Simulation summary

When rhombohedral PtTe(11-20) (No. 166) (4.0 Å thick film) is calculated with MACE-MPA-0 (machine-learned potential), the surface energy γ is 0.7 J m-2.
When zincblende hafnium carbide(110) (No. 216) (5.4 Å thick film) is calculated with DFT (LDA) (remark: doubtful: it includes the strain energy of another functional's geometry), the surface energy γ is 2.4 J m-2. Experimentally, HfC (phase not stated) has a mean surface energy of 2.13 J/m² (1723 K, multiphase equilibrium).
We ran SevenNet-l3i5 (machine-learned potential) on cubic Pt3V(111) (No. 221) (9.0 Å thick film) and found that its surface energy γ is 1.5 J m-2.
When the (11-20) surface of Al2PSb (R3m) (6.2 Å film) is calculated with WC (remark: doubtful: it includes the strain energy of another functional's geometry), the surface energy γ is 0.7 J m-2.
We ran MACE-MPA-0 (machine-learned potential) on 2H delafossite silver cobalt oxide(11-20) (7.2 Å thick film) and found that its surface energy γ is 1.0 J m-2.
When orthorhombic AuCuSn2(010) (No. 44) (5.2 Å thick film) is calculated with DFT (PBEsol), the surface energy γ is 1.1 J m-2.
When monoclinic ordered Hf0.5Zr0.5O2(010) (No. 14) (9.7 Å thick film) is calculated with DFT (PBEsol), the surface energy γ is 1.3 J m-2.
We ran DFT (LDA) on the (110) surface of MnNiO2 (P4/mmm) (6.5 Å film) (remark: not the ground state; doubtful: it includes the strain energy of another functional's geometry) and found that its surface energy γ is 1.1 J m-2.